amorphous HfO2 surface bearing 6.7 OH groups per nm², dimethylbis(methylcyclopentadienyl)hafnium adsorbed on a full inhibitor layer of butanethiol (bound by BuSH + OH* → C4H9S* + H2O; 3.3 per nm²), less one molecule per cell,, slab cell with a surface area of 1.19 nm² / transition-state theory on rev-vdW-DF2//r2SCAN+rVV10 (remark: not checked against measurements; one patch of a glass that a learned potential made; with estimated vibrations) / Arrhenius activation energy of molecular desorption (250 °C): 0.71 eV / log10 of the rate constant of molecular desorption in s⁻¹ (150 °C): 9.8 / log10 of the rate constant of molecular desorption in s⁻¹ (250 °C): 11.5 / log10 of the rate constant of molecular desorption in s⁻¹ (350 °C): 12.6
amorphous In-Ga mixed oxide with a molar In-to-Ga ratio of 1:1, O atom (neighbours Ga at 1.81 Å (which has 4 O), In at 2.12 Å (5 O), In at 2.12 Å (6 O)), 1 eV broadening applied, energies calibrated with the experimental ZnO peak, for defect-free quenched realization 2 after reorganising to a lower-energy structure / LAK with a full core hole on r2SCAN geometries (remark: such values missed their lab check; a learned potential made the glass) / onset of the O K-edge absorption (where the cross-section reaches 0.25 Mb): 531.97 eV / centroid of the O K-edge absorption (over 528 to 548 eV): 538.72 eV / peak energy of the O K-edge absorption (1st of 4 peaks): 533.8 eV / peak energy of the O K-edge absorption (2nd of 4 peaks): 537.1 eV / peak energy of the O K-edge absorption (3rd of 4 peaks): 543.3 eV / peak energy of the O K-edge absorption (4th of 4 peaks): 547.3 eV
dissociation of adsorbed CH3NH2 into adsorbed CH3NH and an adsorbed H atom on Si-terminated IrSi(011) (axes b < a < c) / optB88-vdW//rev-vdW-DF2 (remark: not checked against measurements) / reaction energy (each species adsorbed separately): 0.09 eV
clean (0001) surface of ruthenium, tetrakis(tert-butoxo)hafnium adsorbed on a full inhibitor layer of butylphosphonic acid (bound by BuPO3H2 → PC4H10O3* + ½ H2; 5.7 per nm²), less one molecule per cell,, lateral cell area 1.57 nm², under 10 Pa of gas / transition-state theory on r2SCAN+rVV10 (remark: not checked against measurements; the reference layer relaxed to a lower form; with estimated vibrations) / log10 of the equilibrium fractional coverage by the intact molecule, ignoring reactions (250 °C): -9.4
monoclinic HfO2(001) on amorphous SiO2, O vacancy with 2 La in place of 2 Hf beside it (charge 0; 0.9 Å into the monoclinic HfO2 from the interface; nearest its centre are La at 1.9 Å, La at 2.0 Å and O at 2.1 Å) in a stack / PBEsol on HSE06 geometries (remark: atoms' shifts narrowly missed their lab check; one small model of the interface; includes a wider rearrangement of the stack) / initial-state Si 2p binding-energy shift caused by the defect (one atom 4.8 Å from the defect's centre): -0.13 eV
TiN in Fm-3m, Pt migration by the vacancy mechanism, on N's site, paired with a vacancy of N, rich limits set by the pure elements or spontaneous vacancies, ignoring other compounds / PBEsol on r2SCAN geometries (remark: the same calculation in r2SCAN missed its lab check; diffusion in real samples may be far faster) / activation energy of diffusion with equilibrium vacancies (Ti-rich): 3.41 eV / activation energy of diffusion with equilibrium vacancies (N-rich): 5.95 eV
the asymmetric 35.4° grain boundary (1 -4 1)/(-11 -4 5) (Σ27) in L12 Al3Lu / r2SCAN + Landauer transport (remark: this method missed its lab check on pure metals' clean boundaries) / specific resistance: 1.77 fΩ m² / mean electron reflection probability (incident from the (1 -4 1) grain): 50.4 % / mean electron reflection probability (incident from the (-11 -4 5) grain): 49.7 % / Landauer conductance per area: 0.2834 ×10¹⁵ S/m²
(0001)-oriented 4H-SiC in which every outermost silicon atom carries one hydrogen atom, etch step (*C)3SiH + HCl(g) → (*C)3SiCl + H2(g) (HCl replacing H), 0.98 nm² slab model / transition-state theory on HSE06-D3(BJ)//r2SCAN+rVV10 with a ωB97M-V cluster correction (remark: r2SCAN+rVV10 missed its lab check on barriers; on the hexagonally stacked one of this polytype's two terraces) / log10 of the rate of crossing the barrier in s⁻¹ (from the gas at 1 Torr, per free site, 25 °C): -26.2 / log10 of the rate of crossing the barrier in s⁻¹ (from the gas at 1 Torr, per free site, 250 °C): -13.7 / log10 of the rate of crossing the barrier in s⁻¹ (from the gas at 1 Torr, per free site, 600 °C): -7.0 / log10 of the rate constant of crossing the barrier in s⁻¹ (from the adsorbed state, 25 °C): -19.5
amorphous InGaZnO4 of low density (5.53 g/cm³), O atom (of a hydroxyl; neighbours Ga at 1.91 Å (which has 5 O), In at 2.18 Å (5 O); H at 0.973 Å; 0.97 Å from the defect) at interstitial H (charge -1; as a hydroxyl; nearest metals Ga at 2.4 Å, In at 2.8 Å, In at 2.8 Å, Ga at 2.9 Å and Zn at 2.9 Å) / r²SCAN (remark: not checked against measurements; a learned potential made the glass; it may ionize in a larger cell; metals trap two of the electrons, and in HSE06 such forms are almost never as stable as charge +1; includes a lasting rearrangement of the glass; without the cell's charged background, about 0.2 eV higher per unit of positive charge; with the core hole its sign may differ) / initial-state O 1s binding-energy shift (relative to its element's mean in the defect-free film): 0.18 eV / initial-state O 1s binding-energy shift (relative to the same atom without the defect): 0.25 eV
non-crystalline In–Ga–Zn oxide with [In]:[Ga]:[Zn] = 4:1:1, In atom (bonded to 6 O; 3.60 Å from the defect) at interstitial H (charge -1; as H on metal; nearest metals In at 1.9 Å, In at 2.1 Å, In at 2.9 Å, In at 3.0 Å and Zn at 3.4 Å) / r²SCAN (remark: such values missed their lab check, which had only other elements; a learned potential made the glass; usually not the lowest form at this charge; the sign means little, as η is near 1) / quadrupole coupling C_Q of ¹¹⁵In: -241 MHz / field-gradient asymmetry η: 0.98
Zn(C2H5) on Cu(111) / RPBE//rev-vdW-DF2 (remark: the same calculation in rev-vdW-DF2 missed its lab check) / formation energy (against Zn(s), CH4(g) and H2(g)): 1.37 eV
gas-phase reaction GeCl3(NEt2) → GeCl3(NHEt) + C2H4 / transition-state theory on r2SCAN-D4//PBE0-D3(BJ) (remark: not checked against measurements) / log10 of the high-pressure rate constant in s⁻¹ (200 °C): -16.7 / log10 of the high-pressure rate constant in s⁻¹ (300 °C): -11.4 / log10 of the high-pressure rate constant in s⁻¹ (400 °C): -7.7
orthorhombic PbZrO3 (lead zirconate) in Pbam, #55, calcium incorporated on the zirconium sublattice (Ca_Zr) / DD-RSH-CAM (remark: a further charge may be stable) / highest stable charge: 0.00 e / lowest stable charge: -2 e
gas-phase ion-pair formation e⁻ + As(OMe)3 → As(OMe)2⁺ + OCH3⁻ + e⁻ / CCSD(T)//ωB97X-D3(BJ) (remark: not checked against measurements) / thermochemical threshold energy at 0 K: 8.78 eV
monoclinic ZrO2 in P21/c, interstitial N, charge -1, on the O site with 3 Zr at 2.05 to 2.16 Å, atom: Zr with 1 N at 2.11 Å and 7 O at 2.12 to 2.32 Å, 2.1 Å from the defect / r2SCAN ΔSCF (remark: such values missed their lab check, which had only other elements) / core-level Zr 3d binding-energy shift (relative to the perfect crystal): -0.55 eV / initial-state part of the Zr 3d shift (relative to the perfect crystal): -0.39 eV / final-state (screening) part of the Zr 3d shift (relative to the perfect crystal): -0.16 eV
c-silicon, interstitial vanadium, charge +1, spin 2, about D2d symmetry, nucleus: Si with 4 Si at 2.35 to 2.36 Å, 5.95 Å from the atom with the most spin, mean of 8 alike / HSE (remark: the ground state is unsure; the isotropic part lacks core polarization) / isotropic ²⁹Si hyperfine coupling a: -2.66 MHz / axial ²⁹Si hyperfine coupling b (A∥ = a + 2b): -0.17 MHz